Crystal & Symmetry & System & Theory & Remark & Surface energy [J/m2] \\
\hline
Ti2NiAu & P4mm & (110) surface, 4.5 Å film & HSE06 & doubtful: it includes the strain energy of another functional's geometry & 1.67 \\
(110) Sc$_3$AgIn$_2$ surface & P4/mmm & 9.5 Å thick film & LDA & doubtful: it includes the strain energy of another functional's geometry & 1.38 \\
(111) Ni$_8$N surface & Fm$\bar{3}$m & 8.2 Å thick film & HSE06 & doubtful: it includes the strain energy of another functional's geometry & 1.14 \\
(110) FeZn$_2$ surface & I4/mmm & 7.3 Å thick film & LDA & doubtful: it includes the strain energy of another functional's geometry & 2.29 \\
(11$\bar{2}$0) VPdS$_2$ surface & P$\bar{6}$m2 & 9.2 Å thick film & PET-OMAD-S (machine-learned potential) & - & 1.21 \\
(110) CaPtZn$_3$ surface & Cmcm & 20.5 Å thick film & r2SCAN+SOC & doubtful: it includes the strain energy of another functional's geometry & 1.05 \\
(001) ScHfNi surface & Pnma & 7.6 Å thick film & PBEsol & - & 1.87 \\
Mn4FeNi5 & P4/mmm & (101) surface, 10.7 Å film & PET-OMat-S (machine-learned potential) & - & 2.21 \\
InGaO2 & R-3m & (11-20) surface, 9.0 Å film & PBEsol+D3(BJ) & doubtful: it includes the strain energy of another functional's geometry & 1.63 \\
(11$\bar{2}$0) CaLa$_2$P surface & R$\bar{3}$m & 4.0 Å thick film & HISS+SOC & doubtful: it includes the strain energy of another functional's geometry & 0.79 \\
(100) MgZr$_3$N$_4$ surface & I4/mmm & 6.8 Å thick film & HISS & doubtful: it includes the strain energy of another functional's geometry & 1.53 \\
(010) Li$_4$CuNCl$_2$ surface & Immm & 14.7 Å thick film & WC & doubtful: it includes the strain energy of another functional's geometry & 0.39 \\
(110) Ag$_2$ClBr surface & I$\bar{4}$2d & 8.5 Å thick film & HSEsol & doubtful: it includes the strain energy of another functional's geometry & 0.14 \\
(110) TiFe$_2$In surface & P4/mmm & 6.4 Å thick film & CHGNet 0.3.0 (machine-learned potential) & - & 1.11 \\
(100) β-RbCrCl$_3$ surface & - & 12.0 Å thick film & HISS & not the ground state; doubtful: it includes the strain energy of another functional's geometry & 0.11 \\
(11$\bar{2}$0) CoNi$_5$ surface & P$\bar{6}$m2 & 4.9 Å thick film & MEAM (force field) & - & 1.99 \\
ThIrBi & F-43m & (110) surface, 9.6 Å film & r2SCAN+SOC & - & 1.08 \\
D019 Fe3Ge & P63/mmc & (10-11) surface, 9.0 Å film & r2SCAN & doubtful & 1.91 \\
(100) orthorhombic bismuth(III) fluoride surface & - & 9.8 Å thick film & r2SCAN+D4 & - & 0.61 \\
(11$\bar{2}$0) Hf$_2$ZrN$_2$ surface & R3m & 8.0 Å thick film & HSE06 & doubtful: it includes the strain energy of another functional's geometry & 2.36 \\
(11$\bar{2}$0) MgZn$_2$O$_3$ surface & P$\bar{3}$m1 & 6.0 Å thick film & rigid-ion Morse (force field) & - & 1.94 \\
(11$\bar{2}$0) TiPdGe surface & P6$_3$mc & 8.4 Å thick film & PBEsol & - & 1.93 \\
(101) PdTl$_2$Br$_2$Cl$_4$ surface & I4/mmm & 11.3 Å thick film & r2SCAN+rVV10 & doubtful: it includes the strain energy of another functional's geometry & 0.17 \\
monoclinic Lu2O3 & C2/m & (100) surface, 11.2 Å film & CHGNet 0.3.0 (machine-learned potential) & - & 1.05 \\